amorphous multicomponent oxide with In, Ga and Zn cations in a mole ratio of 1:3:6, O atom (bonded to 1 Ga and 2 Zn at 1.82 to 1.92 Å), quenched structure 1, no defects by LAK on r2SCAN geometries (remark: such values missed their lab check; a learned potential made the glass) => C_Q (e²qQ/h) of ¹⁷O 5.39 MHz
CH3CO(a) → CH3(a) + CO(a) on the tungsten (110) surface by optB88-vdW//rev-vdW-DF2 (remark: not checked against measurements) => surface reaction energy ΔE, each adsorbate in its own cell 0.16 eV